With DFT (PBEsol), we obtain for monoclinic Ba3Al2In4 (C2/m, #12) an average distance from the Ba site to its first coordination shell of 3.676 angstrom. Calculations on orthorhombic Ba2GeO4 (Ama2, #40) with r2SCAN meta-GGA (remark: doubtful: the result may have an error that comes from the set-up or the analysis) yield an average distance from the Ba site to its first coordination shell of 2.660 angstrom.